DFT results

Formula & System & Method & Remark & Result \\
\hline
OH-terminated amorphous SiO2 (4.1 OH nm⁻²) & C atom (in CH3Al; bonded to 3 H and Al) of the adsorbed product of the step O-H* + O-AlMe2* → (O)2AlMe* + CH4 (earlier: AlMe3 monomer binds at O-H and loses Me as CH4), adsorbate coverage of 0.69 per nm² & PBEsol ΔSCF on r2SCAN+rVV10 geometries & not checked against measurements; one small patch, and a learned potential made the glass; the surface is metastable, as it has a lower form; the product may have lower forms & C 1s XPS chemical shift vs. gas-phase Al(CH3)3 (its C bonded to 3 H and Al) 0.68 eV \\
bare Ru(0001) & C atom (bonded to 2 H, C and Ru; one of 2 alike) of intact adsorbed tricarbonyl(2,3-dimethylbutadiene)ruthenium, coverage 0.99 per nm² & RPBE ΔSCF on r2SCAN+rVV10 geometries & not checked against measurements; at best metastable, as a reacted form is lower; a charge-transfer final state, so the main line may lie higher & core-level C 1s binding-energy shift (relative to C bonded to 2 H, C and Ru in gaseous Ru(dmbd)(CO)3, after adding the adsorbate-free surface's work function) -1.14 eV \\
p(2×1)-O/Mo(110) (0.5 ML, threefold hollow) & C atom (bonded to 2 H, O and C) of intact adsorbed EtOH, adsorbate coverage of 0.89 per nm² & PBEsol ΔSCF on r2SCAN+rVV10 geometries & not checked against measurements & core-level C 1s binding-energy shift (relative to C bonded to 2 H, O and C in gaseous EtOH, after adding the adsorbate-free surface's work function) -0.48 eV \\
SiO2 on the polar faces of 4H-SiC & C atom (bonded to 1 H at 1.08 Å and 3 Si at 1.86 to 1.87 Å; bonded to the added H; 3.9 Å into the 4H-SiC from the interface at the Si face (0001) of 4H-SiC) at a Si vacancy with added 4 H (charge 0; 3.2 Å into the 4H-SiC from the interface at the Si face (0001) of 4H-SiC) in a stack & HSE06 ΔSCF & atoms' shifts narrowly missed their lab check; one small model of the interface & C 1s CLS vs. the same atom with the defect absent 0.03 eV \\
hydroxylated monoclinic HfO2(-111), with 2.3 terminal OH and 2.3 bridging OH per nm² & C atom (bonded to 3 H and C) of intact adsorbed BuPO3H2, coverage 0.76 per nm² & PBEsol ΔSCF on r2SCAN+rVV10 geometries & not checked against measurements; at best metastable, as a reacted form is lower & core-level C 1s binding-energy shift (relative to C bonded to 3 H and C in gaseous BuPO3H2) -1.00 eV \\
OH-terminated amorphous Al2O3 (7.2 OH nm⁻²) & C atom (bonded to 3 H and N; C-N 1.46 Å) of intact adsorbed Mo(NMe2)4, adsorbate coverage of 0.90 per nm² & HSE06 ΔSCF on r2SCAN+rVV10 geometries & not checked against measurements; one small patch, and a learned potential made the glass; the surface is metastable, as it has a lower form; at best metastable, as a reacted form is lower & core-level C 1s binding-energy shift (relative to C bonded to 3 H and N in gaseous Mo(NMe2)4) -0.48 eV \\
bare RuAl(110) & C atom (bonded to 3 H and Al, and to Ru of the surface; one of 2 alike) of intact adsorbed AlMe3, coverage 1.00 per nm² & RPBE ΔSCF on r2SCAN+rVV10 geometries & not checked against measurements & ΔBE(C 1s) vs. C bonded to 3 H and Al in AlMe3(g) (adsorbate-free surface work function added) -1.02 eV \\
pristine AlN(10-10) & C atom (bonded to 2 H, O and C) of intact adsorbed EtOH, adsorbate coverage of 1.08 per nm² & PBEsol ΔSCF on r2SCAN+rVV10 geometries & not checked against measurements; at best metastable, as a reacted form is lower & core-level C 1s binding-energy shift (relative to C bonded to 2 H, O and C in gaseous EtOH) -0.12 eV \\
Ir(111), with a quarter layer of O in fcc hollows (2×2) & C atom (in CO; bonded to O, and to O and Ir of the surface) of reacted dicobalt hexacarbonyl tert-butylacetylene (split into C10H10Co2O4 (on Ir), CO (on Ir and O) and CO2 (with O from the slab, with no bond to the surface)), coverage 0.98 per nm² & PBEsol ΔSCF on r2SCAN+rVV10 geometries & not checked against measurements; other products may be lower & core-level C 1s binding-energy shift (relative to C bonded to O and Co in gaseous CCTBA, after adding the adsorbate-free surface's work function) -1.36 eV \\
bare β-Si3N4(0001) & C atom (in C2H5S; bonded to 3 H and C) of reacted EtSH (split into C2H5S (on N and Si) and H (on Si)), coverage 0.67 per nm² & r2SCAN ΔSCF on r2SCAN+rVV10 geometries & not checked against measurements; the surface is metastable, as it has a lower form; other products may be lower & C 1s ΔBE vs. C bonded to 3 H and C in EtSH gas -0.13 eV; initial-state part of the C 1s shift (relative to C bonded to 3 H and C in gaseous EtSH) 1.16 eV; final-state (screening) part of the C 1s shift (relative to C bonded to 3 H and C in gaseous EtSH) -1.29 eV \\
unpassivated silicon (100) in the p(2×2) tilted-dimer structure & C atom (bonded to 3 H and N; one of 3 alike) of intact adsorbed NMe3, adsorbate coverage of 0.85 per nm² & PBEsol ΔSCF on r2SCAN+rVV10 geometries & not checked against measurements & core-level C 1s binding-energy shift (relative to C bonded to 3 H and N in gaseous NMe3) -0.14 eV \\
Si0.5Ge0.5(100), with OH on each dimer's Si and H on its Ge, on alternate sides of the row & C atom (in CO2; bonded to 2 O, and to Ge of the surface) of reacted CO2 (inserted into a surface Ge-Si bond), coverage 0.82 per nm² & PBEsol ΔSCF on r2SCAN+rVV10 geometries & not checked against measurements; one random arrangement of the alloy; other products may be lower; less sure, as electrons probably drifted into a level that the hole pulls down & C 1s CLS relative to C coordinated to 2 O in an isolated CO2 molecule -5.50 eV \\
adsorbate-free W (110) facet & C atom (bonded to H and 2 C, and to W of the surface; C-C 1.43 to 1.46 Å, C-surface W 2.52 Å; one of 3 alike) of intact adsorbed benzene, adsorbate coverage of 0.88 per nm² & PBEsol ΔSCF on r2SCAN+rVV10 geometries & not checked against measurements & core-level C 1s binding-energy shift (relative to C bonded to H and 2 C in gaseous C6H6, after adding the adsorbate-free surface's work function) -0.87 eV \\